First-principles data

trigonal IrCo3Ni2(11-20) surface (P3m1, #156), slab thickness = 5.1 Å; DFT-r2SCAN; magnetic moment 1.4 Bohr magnetons per atom
NiGaO3, (001)-oriented film, t_film ≈ 9 Å, surface ∥ parent {0001}_hex, Sc replacing the outermost Ga; DFT-HSE06; magnetic moment 0.2 Bohr magnetons per atom
cubic Ni8N(111) surface (Fm-3m, #225), slab thickness = 8.2 Å; DFT-r2SCAN; magnetic moment 0.5 Bohr magnetons per atom
rhombohedral VInO3 (R3c, #161); TM; magnetic moment 0.4 Bohr magnetons per atom
cubic VMn2Ga (Fm-3m, #225); DFT (LDA) (remark: doubtful); magnetic moment 0.5 Bohr magnetons per atom [experiment: saturation moment per atom 0.47 μB (L21, at 4.2 or 5 K)]
monoclinic iron(II) fluoride (FeF2) (C2/m, #12), (110) surface, slab thickness = 12.0 Å; WC (remark: not the ground state); magnetic moment 1.3 Bohr magnetons per atom
tetragonal GdCo2B2(100) surface (I4/mmm, #139), slab thickness = 8.8 Å; DFT-r2SCAN (remark: doubtful); magnetic moment 1.4 Bohr magnetons per atom
rhombohedral LaNiO3(11-20) surface (R-3c, #167), slab thickness = 5.4 Å; DFT-PBEsol; magnetic moment 0.2 Bohr magnetons per atom